Simulation summary

[rev-vdW-DF2//r2SCAN+rVV10] δ-ZnCl2 (100) slab, reaction Zn* + 2 Cl* + 2 CH3CN(g) → Zn vacancy + ZnCl2(CH3CN)2(g) at a top Zn atom (originally bonded to 4 Cl), 1.82 nm² cell (remark: not checked against measurements): overall ΔE per removed atom = 1.25 eV
[r2SCAN+rVV10//rev-vdW-DF2] elementary step CH2C(O)CHC(CH2)O* + * → CH2C(CH)O* + CH2CO* on Ru(10-15) (remark: the same calculation in rev-vdW-DF2 missed its lab check): E_a from the adsorbed reactant = 1.10 eV
[PBEsol on rescaled r2SCAN geometries] TiSi in Pnma, free-standing 0.59 nm diameter [100] nanowire, 12 atoms per repeat, as Ti6Si6, 300 K, current along the wire (remark: not checked against measurements; partly reconstructed from the ideal cut): ballistic electrical conductance for a chemical potential shift of -0.2 eV = 0.713 G₀, ballistic electrical conductance for a chemical potential shift of -0.1 eV = 0.861 G₀, ballistic electrical conductance for a chemical potential shift of +0.1 eV = 0.481 G₀, ballistic electrical conductance for a chemical potential shift of +0.2 eV = 0.556 G₀
[CCSD(T)//ωB97X-D3(BJ)] gas-phase reaction e + SeO2F → SeO2 + F⁺ + 2e (remark: not checked against measurements): thermochemical threshold E_th(0 K) = 19.01 eV
[HSE06-D3//r2SCAN+rVV10] MoCl5 on AlN(0001) with 75% of top Al sites capped by NH2 and 25% by NH3, coverage 1.00 per nm², reacted: split into MoNH2Cl4 (with NH2 from the surface, unbound) and Cl (on Al), 1 Mo-Cl bond opened (remark: not checked against measurements; the slab has an unscreened polarization field; other products may be lower): E_ads for reactive adsorption from the gas phase (negative if exothermic) = -1.74 eV
[LAK on r2SCAN geometries] low-density a-InGaZnO4 (ρ = 5.24 g/cm³), In atom (bonded to 4 O at 2.02 to 2.15 Å), defect-free, quenched sample 7 (remark: such values missed their lab check, which had only other elements; a learned potential made the glass): ¹¹⁵In NMR quadrupolar coupling parameter C_Q = 212 MHz
[PBE0-D3(BJ)//ωB97X-D3(BJ)] gas-phase dissociative ionization e⁻ + AlH2(NMe3) → AlH(NMe3)⁺ + H + 2 e⁻ (remark: not checked against measurements): thermochemical threshold E_th(0 K) = 8.65 eV
[RPBE] asymmetric 40.5° grain boundary (5 -14 3)/(-5 -13 6) (Σ23) in CsCl-type RhAl (remark: not checked against measurements): E_GB = 1.46 J/m²
[HSE06 ΔSCF on r2SCAN+rVV10 geometries] monoclinic HfO2 (-111) surface after fluorination (18.3 × 10¹⁴ F atoms/cm²), surface Hf atom (bonded to 3 O and 4 F, and to O of the adsorbate; 2.1 Å below the adsorbate-free surface's top heavy atom) beside intact adsorbed EtOH, coverage 0.76 per nm² (remark: its lab check passed, but had no case like this; the surface is metastable, as it has a lower form; its calibration, in a metal, may not carry over; a bond of the surface opens; less sure for a transition metal in a compound): Hf 4f7/2 XPS peak position on a binding-energy scale zeroed at the adsorbate-free surface's vacuum level and calibrated with one measured line = 24.94 eV
[r2SCAN] H_i defect in amorphous Ga-Zn oxide, cation ratio Ga:Zn = 5:1, charge -1, with H bonded to Ga at 1.53 Å, Zn at 2.17 Å, and 2.43 Å from the nearest O (remark: a learned potential made the glass; this method's wavenumbers just missed their lab check): ω_max of H (harmonic) = 2047 1/cm, net charge on H by Bader partitioning = -0.37 e
[PBE0-D3(BJ)//ωB97X-D3(BJ)] fragmentation of gaseous Si5H12 into Si(SiH3)3 and SiH3⁻ upon electron capture (remark: not checked against measurements): thermochemical threshold E_th(0 K) = 1.74 eV
[HSE06 on r2SCAN geometries] amorphous multicomponent oxide with In, Ga and Zn cations in a mole ratio of 4:1:1, O atom (bonded to 3 In and 1 Zn; 3.28 Å from the defect) at interstitial H (charge +1; as a hydroxyl; nearest metals In at 2.6 Å, Zn at 2.6 Å, In at 2.7 Å, In at 2.8 Å and Ga at 3.2 Å) (remark: such values missed their lab check; a learned potential made the glass): electric quadrupole coupling constant C_Q of the O-17 nucleus = 2.03 MHz
[RPBE-D3//r2SCAN+rVV10] CO2 adsorbed on the hydroxylated (0001) surface of α-Al2O3, with 15.3 bridging OH groups per nm², coverage 0.73 per nm², intact (remark: not checked against measurements): E_ads (negative for stable adsorption) = -0.38 eV
[r2SCAN+rVV10] 4H-SiC(000-1) with bilayer-height steps and H termination away from the reaction site, reaction SiCl4(g) → SiCl3* + Cl* (dissociative adsorption; SiCl3 goes to the C atom and Cl to the Si atom) at an atom of a step's edge and a top atom bonded to it (bare Si and bare C), 2.62 nm² cell: ZPE(TS) − ZPE(adsorbed state) = 0.00 eV, zero-point correction to E_TS, with the separated reactants as the zero of energy = 0.02 eV, ZPE shift of the initial-state adsorption energy (before reaction) = 0.02 eV, ZPE contribution to the overall reaction energy, from the separated reactants to the product = 0.05 eV
[r2SCAN] Hf0.5Zr0.5O2 (Pca2₁) doped with Ce at 6.25% of the cation sublattice, (001) film at +2% biaxial strain, one quasi-random Hf15Zr15Ce2O64 cell, single domain, axis 1 the long one and 3 along the polarization as counted from fluorite (remark: not checked against measurements): clamped-film piezoelectric coefficient d33,f along the film normal = -6.31 pm/V
[r2SCAN-D4//ωB97X-D3(BJ)] the gas-phase ion-pair formation e⁻ + RuCp(CO)2 → Ru(CO)2⁺ + Cp⁻ + e⁻ (remark: not checked against measurements): thermochemical threshold E_th(0 K) = 9.94 eV
[HISS] a-In-Ga-Zn-O (In:Ga:Zn = 2:2:1) containing an H_i defect, 168-atom sample no. 6 (remark: a learned potential made the glass; the activation energy is too high, to judge by measurements; corrected for the glass's own relaxation): E_m (long-range, from the deepest site), q = +1 = 1.33 eV
[CCSD(T)//ωB97X-D3(BJ)] gas-phase reaction e + CH3Cl → CH3 + Cl⁺ + 2e: thermochemical threshold E_th(0 K) = 16.40 eV
[transition-state theory on HSE06-D3(BJ)//r2SCAN+rVV10] amorphous Si3N4 with 4.3 NH2 and 4.3 NH per nm², reaction N-H* + HfCp2Cl2 → N-Hf(C5H5)2Cl* + HCl (HfCp2Cl2 = dichlorobis(cyclopentadienyl)hafnium), 1.16 nm² cell, gas at 10 Pa (remark: r2SCAN+rVV10 missed its lab check on sticking probabilities; its edge-sharing tetrahedra may be unusually reactive; one patch of a glass that a learned potential made; the slab has a lower form): log10 of the reaction probability per surface collision at 250 °C = -5.5
[RPBE//rev-vdW-DF2] BOC(CH3)(CHC(CH3)(O))* → acac* + B* on the Cu(111) surface, acac: acetylacetonate: E_a from the adsorbed reactant = 2.28 eV
[B2GP-PLYP-D3(BJ)//ωB97X-D3(BJ)] electron-impact fragmentation of MoO2ClI gas into the cation MoO2I⁺ and the atomic anion Cl⁻ (remark: not checked against measurements): thermochemical threshold E_th(0 K) = 9.54 eV
[r2SCAN+rVV10] free-standing (101) slab of tetragonal (P42/nmc) ZrO2 with 5 cation layers, indexed on a 3.6 × 3.6 × 5.2 Å cell, with 1 × (O added as a peroxide) on each face per 45 Å² cell (remark: not checked against measurements): mean cation–O bond length for 3-coordinate O at the surface = 2.17 Å, average Bader charge of surface O_3c = -1.33 e, mean cation–O bond length for 4-coordinate O at the surface = 2.21 Å, average Bader charge of surface O_4c = -1.34 e, mean bond length of peroxide O bound to 1 cation (at the surface) = 2.05 Å, mean Bader charge of peroxide O bound to 1 cation (at the surface) = -0.62 e
[RPBE + defect scattering theory] PdAl in P213, Cl on Al's site (remark: not checked against measurements): specific residual resistivity (dilute limit) = 46.3 μΩ cm per at.%
[ωB97X-D3(BJ)] gaseous In(vinyl), name: vinylindium: center-to-ligand In-C separation = 2.211 Å